First-principles data

breaking of the germanium-germanium bond in Ge(OH)<sub>3</sub>-GeH<sub>3</sub> (a molecular model of germanium) by the HF<sub>2</sub>⁻ ion in water, with 3 extra explicit water molecules and 1 M etchant, via an associative route
functional: LC-ωPBE-D3(BJ)/SMD//B3LYP-D4
remark: this method missed its lab check; the change with temperature is unreliable; ωB97M-V's barriers for Ge and SiGe are far above those from measured etch rates
log10(k<sub>Eyring</sub>/s⁻¹) per bond at 80 °C with 1 mol/L etchant: -12.0

aqueous cleavage of the B-N bond of B(OH)2-NHBH2 (a cluster model of boron nitride) by acid hydrolysis with H3O⁺, with 3 extra explicit water molecules and 1 M etchant, via an associative route
functional: ωB97M-V/C-PCM//B3LYP-D4
remark: this method missed its lab check; the change with temperature is unreliable; probably too high, as the hydronium must stay beside the bond
log10(k<sub>Eyring</sub>/s⁻¹) per bond at 80 °C with 1 mol/L etchant: -5.1
log10(k<sub>Eyring</sub>/s⁻¹) per bond at 160 °C with 1 mol/L etchant: -3.6

wet-etch step in which H<sub>3</sub>PO<sub>4</sub> in water breaks the Si-N bond of the SiCN cluster model Si(NH<sub>2</sub>)<sub>3</sub>-N(CH<sub>3</sub>)<sub>2</sub>, with 3 extra explicit water molecules and 1 M etchant, via an associative route
functional: ωB97M-V/C-PCM//B3LYP-D4
remark: this method missed its lab check; the change with temperature is unreliable; probably overstates the barrier, as another protonated group would leave first; ωB97M-V's Si-N barriers are far below those from measured etch rates
log10(k<sub>Eyring</sub>/s⁻¹) per bond at 80 °C with 1 mol/L etchant: 5.9
log10(k<sub>Eyring</sub>/s⁻¹) per bond at 160 °C with 1 mol/L etchant: 7.3

HO<sub>2</sub>⁻-induced Si–O scission in Si(OH)<sub>2</sub>F-OSi(OH)<sub>3</sub> (a cluster mimicking SiO<sub>2</sub>) in aqueous medium via a pathway that preserves the reagent's O–O bond, with 3 extra explicit water molecules and 1 M etchant, via an associative route
functional: LC-ωPBE-D3(BJ)/SMD//B3LYP-D4
remark: this method missed its lab check; the change with temperature is unreliable
log10(k<sub>Eyring</sub>/s⁻¹) per bond at 80 °C with 1 mol/L etchant: 4.6

hydrolytic cleavage of the silicon–oxygen bond of the low-k organosilicate model compound Si(CH<sub>3</sub>)<sub>2</sub>(OH)-OSi(OH)<sub>3</sub> by H<sub>3</sub>O⁺ in aqueous acid, with 3 extra explicit water molecules and 1 M etchant, via an associative route
functional: PBE0-D3(BJ)/SMD//B3LYP-D4
remark: this method missed its lab check; the change with temperature is unreliable; probably too high, as the hydronium must stay beside the bond
log10(k<sub>Eyring</sub>/s⁻¹) per bond at 80 °C with 1 mol/L etchant: -3.9
log10(k<sub>Eyring</sub>/s⁻¹) per bond at 160 °C with 1 mol/L etchant: -2.7

the aqueous cleavage of the Si-O bond of Si(CH3)(OH)2-OSiH3 (a cluster model of a low-k organosilicate) by F⁻ with NH4⁺, 3 further explicit waters, etchant at 1 mol/L, its parts already together, associative path
functional: LC-ωPBE-D3(BJ)/SMD//B3LYP-D4
remark: this method missed its lab check; the change with temperature is unreliable
log10 of the pseudo-first-order Eyring rate constant per bond in s⁻¹ at 80 °C and 1 mol/L preassociated etchant: 0.6

Ge-H scission by F⁻(aq) (SiGe model cluster: GeH(SiH<sub>3</sub>)<sub>2</sub>-H), direct mechanism with no adduct intermediate, 3 additional explicit waters, etchant concentration 1 mol/L
functional: r2SCAN-D4/SMD//B3LYP-D4
remark: this method missed its lab check; the change with temperature is unreliable; ωB97M-V's barriers for Ge and SiGe are far above those from measured etch rates
log10(k<sub>Eyring</sub>/s⁻¹) per bond at 80 °C with 1 mol/L etchant: -15.1

the aqueous cleavage of the Si-O bond of SiF3-OSi(OSiH3)3 (a cluster model of SiO2) by OH⁻, 3 further explicit waters, etchant at 1 mol/L, associative path
functional: ωB97M-V/C-PCM//B3LYP-D4
remark: this method missed its lab check; the change with temperature is unreliable
log10(k<sub>Eyring</sub>/s⁻¹) per bond at 80 °C with 1 mol/L etchant: 1.4

the aqueous cleavage of the Si-N bond of Si(NH2)2(OH)-NHSiH3 (a cluster model of silicon nitride) by HF with H3O⁺, 3 further explicit waters, etchant at 1 mol/L, its parts already together, associative path
functional: DLPNO-CCSD(T)/CBS//B3LYP-D4 plus ωB97M-V/SMD solvation
remark: this method missed its lab check; the change with temperature is unreliable; probably overstates the barrier, as another protonated group would leave first; ωB97M-V's Si-N barriers are far below those from measured etch rates
log10 of the pseudo-first-order Eyring rate constant per bond in s⁻¹ at 80 °C and 1 mol/L preassociated etchant: 6.3

aqueous Si–Ge scission in a SiH<sub>2</sub>(GeH<sub>3</sub>)-GeH<sub>3</sub> cluster used to model SiGe (H2O as the attacking species, ethylenediamine as the promoter), with 3 extra explicit water molecules and 1 M etchant, via an associative route
functional: r2SCAN-D4/SMD//B3LYP-D4
remark: this method missed its lab check; the change with temperature is unreliable; ωB97M-V's barriers for Ge and SiGe are far above those from measured etch rates
log10(k<sub>Eyring</sub>/s⁻¹) per bond at 80 °C with 1 mol/L etchant: 1.6

aqueous cleavage of the Si-O bond of Si(CH3)-O at a corner of the cage Si4O6, whose other corners bear H (a cluster model of a low-k organosilicate) by HF2⁻, with 3 extra explicit water molecules and 1 M etchant, via an associative route
functional: ωB97M-V/C-PCM//B3LYP-D4
remark: this method missed its lab check; the change with temperature is unreliable
log10(k<sub>Eyring</sub>/s⁻¹) per bond at 80 °C with 1 mol/L etchant: 3.8

wet-chemical oxidation of the Si-H bond in Si(OH)<sub>2</sub>F-H with aqueous PAA (peracetic acid), stepwise oxidation mechanism, 3 additional explicit waters, etchant concentration 1 mol/L
functional: r2SCAN-D4/SMD//B3LYP-D4
remark: this method missed its lab check; the change with temperature is unreliable
log10(k<sub>Eyring</sub>/s⁻¹) per bond at 80 °C with 1 mol/L etchant: 5.5

Si-O bond breaking by HF (aqueous, SiO_xN_y cluster model Si(NH<sub>2</sub>)(OH)<sub>2</sub>-OSiH<sub>3</sub>), with 3 extra explicit water molecules and 1 M etchant, via an associative route
functional: DLPNO-CCSD(T)/CBS//B3LYP-D4 plus ωB97M-V/SMD solvation
remark: this method missed its lab check; the change with temperature is unreliable; probably overstates the barrier, as another protonated group would leave first
log10(k<sub>Eyring</sub>/s⁻¹) per bond at 80 °C with 1 mol/L etchant: -0.8

reaction of HF<sub>2</sub>⁻(aq) with the low-k SiOCH model cluster SiF<sub>3</sub>-CH<sub>3</sub> that cleaves the Si–C bond, 1 further explicit water, etchant at 1 mol/L, associative path
functional: LC-ωPBE-D3(BJ)/SMD//B3LYP-D4
remark: this method missed its lab check; the change with temperature is unreliable; B3LYP-D4 and ωB97M-V disagree, so the saddle may be misplaced; with so few waters the separated reactants lie too high, so the etchant seems too reactive
log10(k<sub>Eyring</sub>/s⁻¹) per bond at 80 °C with 1 mol/L etchant: -8.2

aqueous cleavage of the Al-F bond of [AlF(H2O)4-F]⁺ by F⁻, 3 additional explicit H₂O, etchant at 1 mol L⁻¹, path starting with binding of the new group at the metal center
functional: ωB97M-V/C-PCM//B3LYP-D4
remark: this method missed its lab check; the change with temperature is unreliable; ωB97M-V's barriers on metals are below measured ones
log10(k<sub>Eyring</sub>/s⁻¹) per bond at 80 °C with 1 mol/L etchant: 2.2

aqueous cleavage of the Si-Si bond of SiH-Si across the dimer of a nine-atom cage cut from Si(100) and capped with H (a cluster model of silicon) by water, model with 3 extra explicit waters, reacting directly in pure water without forming an adduct
functional: LC-ωPBE-D3(BJ)/SMD//B3LYP-D4
remark: this method missed its lab check; the change with temperature is unreliable
log10 of the pseudo-first-order Eyring rate constant per bond in s⁻¹ at 80 °C in pure water: -4.0
log10 of the pseudo-first-order Eyring rate constant per bond in s⁻¹ at 160 °C in pure water: -2.3